Computed values

With r2SCAN, we obtain for TaV2Al in P4/mmm an interband ε_2 averaged over 800–2500 nm of 27.
With r2SCAN+rVV10, we obtain for Zn2SnSb2 in I4cm an interband imaginary permittivity ε″ at 0.5 eV of 57, an interband imaginary permittivity ε″ at 0.75 eV of 41, an interband imaginary permittivity ε″ at 1 eV of 29, an interband imaginary permittivity ε″ at 1.25 eV of 23, an interband imaginary permittivity ε″ at 1.5 eV of 24 and an interband imaginary permittivity ε″ at 2 eV of 34.
With r2SCAN+rVV10, we obtain for C8H7Co2O6P in Cc a number of 3p electrons per phosphorus atom in filled states of 1.2, a mean energy of the filled phosphorus 3p states measured from the valence band edge of -6.79 eV, a number of 2p electrons per oxygen atom in filled states of 5.0 and a mean energy of the filled oxygen 2p states measured from the valence band edge of -5.00 eV.
Calculations on Ge2As2Te5 in P-3m1 with r2SCAN+rVV10 shifted to the HSE06 gap yield a calculated offset of the absorption onset above the band gap of 0.13 eV, an energy at which direct absorption first reaches 10 per micrometre of 0.72 eV, a direct-transition absorption coefficient α(589 nm) of 140 per μm and a theoretical maximum power conversion efficiency of a 0.5 μm thick solar cell from direct absorption of 12.9 %.
With r2SCAN, we obtain for Pt2Al in Pnma a bulk modulus K of 225 GPa.
With r2SCAN, we obtain for Sc3Ni3Ga in Cmcm a N_3d(E_F) of Sc in states/(eV·Sc atom) of 0.61, a N_3d(E_F) of Ni in states/(eV·Ni atom) of 0.43, a N_4s(E_F) of Ga in states/(eV·Ga atom) of 0.017 and a N_4p(E_F) of Ga in states/(eV·Ga atom) of 0.59.
Calculations on KIO3 in R3c with r2SCAN yield an energy above the convex hull of 0.0 meV per atom, a cohesive energy of 3.12 eV per atom, a crystal density of 4.00 g/cm^3 and a formation energy per atom including spin-orbit coupling of -0.980 eV per atom. Experiment gives KIO3 (P1) a formation enthalpy of -508.4 kJ/mol (298 K). Experiment gives KIO3 (monoclinic) a density of 3.89 g/cm³ (298 K).
With r2SCAN, we obtain for Ti4InC2S in P-6m2 an interband ε_2 averaged over 800–2500 nm of 34.